Simulation summary

Crystal  Symmetry  Functional  Magnetic moment [μ_B/atom]
Li<sub>2</sub>AcSi<sub>2</sub>  I4/mmm  r2SCAN  0.00